ordered W1.5Mo1.5Ni (space group P4mm, tetragonal) by r²SCAN+rVV10 -> density of states within about 0.2 eV of the Fermi level 0.757 states/eV per atom